{"formula": "amorphous SiO2 surface bearing 4.1 OH groups per nm²", "case": "reaction O-H* + MoO2Cl2 → O-MoO2Cl* + HCl at a full inhibitor layer of phenylphosphonic acid (bound by PhPO3H2 + OH* → PC6H6O3* + H2O; 3.4 per nm²), less one molecule per cell,, 10 Pa gas pressure, 1.45 nm² cell", "xc": "transition-state theory on HSE06-D3(BJ)//r2SCAN+rVV10", "remark": "not checked against measurements; one patch of a glass that a learned potential made; the slab has a lower form; with estimated vibrations", "common logarithm of the forward reaction rate coefficient (per second, from the adsorbed state) at 400 °C": 1.5}